DFT results

Compound; Symmetry; Method; States at the Fermi level per eV per atom of its element (Ag 4d); States at the Fermi level per eV per atom of its element (Sb 5s); States at the Fermi level per eV per atom of its element (Sb 5p); States at the Fermi level per eV per atom of its element (Se 4p)
Ag3SbSe4; I-42m; r²SCAN+rVV10; 0.003; 0.00; 0.00; 0.006